First-principles data

[r2SCAN+D3(BJ)] NbMoWReSe8 in #25: average volume per atom = 20.5 A^3/atom
[HSE12+SOC] Ta5W3N6 in #12: average volume per atom = 11.2 A^3/atom
[PBEsol] Al2Ga2N3As in P3m1: average volume per atom = 13.4 A^3/atom
[r2SCAN+rVV10] Pb5SiO8 in #2: average volume per atom = 15.4 A^3/atom
[rev-vdW-DF2] Ta2WS2Se4 in #156: average volume per atom = 21.3 A^3/atom
[r2SCAN+rVV10] ZrCoSi in #62, ε_biax = -1.2% in the (010) plane: average volume per atom = 14.3 A^3/atom
[r2SCAN] HfTi5Sn2O in Cm: average volume per atom = 16.6 A^3/atom
[PET-OMat-S (machine-learned potential)] Fe5Co2Ni in #35, +2% axial strain in the [100] direction: average volume per atom = 11.4 A^3/atom
[HSE06] Co8Ni in I4/mmm: average volume per atom = 11.4 A^3/atom
[SevenNet-l3i5 (machine-learned potential)] RbLi2AsCl6 in #148: average volume per atom = 28.5 A^3/atom
[PET-OMat-S (machine-learned potential)] CuAgC4N6 in #38 (remark: doubtful: it relaxed to a cell whose proportions differ from the given one's by over 8%): average volume per atom = 18.2 A^3/atom
[r2SCAN] Sr2InBi5 in #139: average volume per atom = 31.9 A^3/atom